DFT results

Ra₃MnN₃ (P6₃/m, #176)
functional: r2SCAN+rVV10
E_form: -0.73 eV/atom

CaFeO3 (Imma)
functional: r2SCAN+U
E_form: -2.22 eV/atom

Nb₇V (I4/mmm, #139)
functional: r²SCAN
E_form: 0.02 eV/atom

La3RhPd2In3 (P-62m)
functional: r²SCAN
E_form: -0.86 eV/atom